First-principles data

Q: What does r2SCAN give for VSi2 on BP(110)?
A: The interfacial energy per unit area (γ<sub>int</sub>) is 2.14 J/m^2.